[rev-vdW-DF2] P atom adsorbed on the Co/Si-terminated (110) surface of CoSi₂: q_Bader(ads) = -0.78 e, ΔΦ (after minus before adsorption) at one adsorbate per 1.21 nm² = -0.02 eV, harmonic ν_max of the adsorbate = 344 cm^-1
[r2SCAN+rVV10] iPrOH adsorbed on bare Rh(111), undissociated, 1.01 molecules/nm²: total Bader charge summed over the adsorbate atoms, net of nuclear charge = 0.06 e, Δφ upon adsorption = -1.00 eV
[rev-vdW-DF2] atomic Ru adsorbed on Al-terminated RuAl(100) precovered with 9.3 Al per nm², in-plane cell area 1.07 nm²: q_Bader(ads) = -2.45 e, work function shift upon adsorption = 0.08 eV, harmonic ν_max of the adsorbate = 178 cm^-1
[rev-vdW-DF2] adsorbed OSiO on the Al-terminated γ-TiAl(110) surface: q_Bader(ads) = -2.55 e, ΔΦ (after minus before adsorption) at one adsorbate per 1.37 nm² = -0.02 eV, harmonic ν_max of the adsorbate = 589 cm^-1
[rev-vdW-DF2] CH₂OH/Cu(111) adsorption system: q_Bader(ads) = -0.26 e, ΔΦ (after minus before adsorption) at one adsorbate per 0.9 nm² = -0.45 eV, harmonic ν_max of the adsorbate = 3567 cm^-1
[r2SCAN+rVV10] dicobalt hexacarbonyl tert-butylacetylene adsorbed on bare bixbyite Y2O3(111), undissociated, 0.52 molecules/nm²: total Bader charge summed over the adsorbate atoms, net of nuclear charge = -0.40 e, vacuum level shift upon adsorption = 0.31 eV
[rev-vdW-DF2] cyclo[C(CC)CHCHC(CO)CHCH] adsorbed on Ru(10-11): q_Bader(ads) = -1.69 e, ΔΦ (after minus before adsorption) at one adsorbate per 1.59 nm² = -0.43 eV, harmonic ν_max of the adsorbate = 3078 cm^-1
[r2SCAN+rVV10] InMe3 adsorbed on W(110), with half a layer of O in threefold hollows (2×1), undissociated, 0.88 molecules/nm² (remark: at best metastable, as a reacted form is lower in r2SCAN+rVV10): total Bader charge summed over the adsorbate atoms, net of nuclear charge = 0.02 e, Δφ upon adsorption = -0.12 eV
[r2SCAN+rVV10] RuCpEt(CO)2 adsorbed on hydroxylated monoclinic HfO2(-111), with 2.3 terminal OH and 2.3 bridging OH per nm², coverage 0.76 per nm², intact: total Bader charge summed over the adsorbate atoms, net of nuclear charge = 0.02 e, vacuum level shift upon adsorption = -0.67 eV
[r2SCAN+rVV10] BuOH adsorbed on amorphous Al2O3 with 7.2 OH per nm², coverage 0.90 per nm², intact (remark: one small patch, and a learned potential made the glass; the surface is metastable, as it has a lower form): total Bader charge summed over the adsorbate atoms, net of nuclear charge = -0.01 e, vacuum level shift upon adsorption = -0.58 eV
[rev-vdW-DF2] MoO₂Br₂ on the (110) surface of molybdenum precovered with 10.7 oxygen atoms per nm², in-plane cell area 1.12 nm² (remark: the layer rearranges into a higher form than its reference, and a lower one may exist; it may split as it lands; the layer has a lower arrangement that the search missed): q_Bader(ads) = -1.41 e, work function shift upon adsorption = 0.13 eV, harmonic ν_max of the adsorbate = 560 cm^-1
[rev-vdW-DF2] cyclo[CH(SiI₂)CHCHCHCH] in the adsorbed state on the (210) facet of TiSi terminated by silicon (Miller indices for b < c < a) (remark: some starts fell apart, so it may be short-lived): q_Bader(ads) = -1.57 e, ΔΦ (after minus before adsorption) at one adsorbate per 0.97 nm² = -0.11 eV, harmonic ν_max of the adsorbate = 3115 cm^-1
[rev-vdW-DF2] cyclo[CCHCHCHCHCHCHCH] ring on Al-terminated CuAl₂(001) (θ phase): q_Bader(ads) = -2.13 e, ΔΦ (after minus before adsorption) at one adsorbate per 1.46 nm² = 0.08 eV, harmonic ν_max of the adsorbate = 3046 cm^-1
[r2SCAN+rVV10] ClF₃ on the hydroxylated (1̄11) facet of monoclinic-phase ZrO₂ bearing 4.5 bridging OH nm⁻², undissociated, 0.75 molecules/nm² (remark: at best metastable, as a reacted form is lower in r2SCAN+rVV10): total Bader charge summed over the adsorbate atoms, net of nuclear charge = -0.46 e, vacuum level shift upon adsorption = 0.71 eV
[r2SCAN+rVV10] pyrrole adsorbed on β-Si3N4(0001) with 6.0 NH2 and 6.0 NH per nm², undissociated, 0.67 molecules/nm²: total Bader charge summed over the adsorbate atoms, net of nuclear charge = -0.02 e, vacuum level shift upon adsorption = 0.42 eV
[rev-vdW-DF2] CN/TiN(100) with mixed N/Ti termination: q_Bader(ads) = -0.79 e, ΔΦ (after minus before adsorption) at one adsorbate per 1.07 nm² = 0.87 eV, harmonic ν_max of the adsorbate = 2004 cm^-1
[rev-vdW-DF2] CCHC adsorbed on Al-terminated Al3Ti(110): q_Bader(ads) = -3.37 e, ΔΦ (after minus before adsorption) at one adsorbate per 1.4 nm² = 0.03 eV, harmonic ν_max of the adsorbate = 2861 cm^-1
[rev-vdW-DF2] CH₃O/NiSi(111) with mixed Ni/Si termination: q_Bader(ads) = -0.81 e, ΔΦ (after minus before adsorption) at one adsorbate per 1.16 nm² = -0.25 eV, harmonic ν_max of the adsorbate = 3019 cm^-1
[rev-vdW-DF2] CNH adsorbed on Si-terminated NiSi2(111): q_Bader(ads) = -1.89 e, ΔΦ (after minus before adsorption) at one adsorbate per 1.15 nm² = -0.24 eV, harmonic ν_max of the adsorbate = 3421 cm^-1
[r2SCAN+rVV10] SiCl4 adsorbed on GaN(0001), with three Cl for every four top Ga atoms, coverage 0.95 per nm², intact (remark: the slab has an unscreened polarization field; a bond of the surface opens): total Bader charge summed over the adsorbate atoms, net of nuclear charge = 0.00 e, vacuum level shift upon adsorption = -0.02 eV
[r2SCAN+rVV10] CO adsorbed on α-quartz SiO2(0001) with 9.7 geminal silanols per nm², coverage 0.70 per nm², intact: total Bader charge summed over the adsorbate atoms, net of nuclear charge = 0.01 e, vacuum level shift upon adsorption = -0.03 eV
[rev-vdW-DF2] PF₂O/Co(0001) adsorption system: q_Bader(ads) = -0.57 e, ΔΦ (after minus before adsorption) at one adsorbate per 0.85 nm² = 0.35 eV, harmonic ν_max of the adsorbate = 902 cm^-1
[rev-vdW-DF2] surface-bound CH₂N on silicon-terminated Mo₅Si₃(110): q_Bader(ads) = -1.23 e, ΔΦ (after minus before adsorption) at one adsorbate per 1.01 nm² = -0.26 eV, harmonic ν_max of the adsorbate = 3071 cm^-1
[rev-vdW-DF2] CH3N(CH3)CH2CHN(CH2)CH3 adsorbed on Al/Co-terminated CoAl(110): q_Bader(ads) = -0.93 e, ΔΦ (after minus before adsorption) at one adsorbate per 0.91 nm² = -1.54 eV, harmonic ν_max of the adsorbate = 3020 cm^-1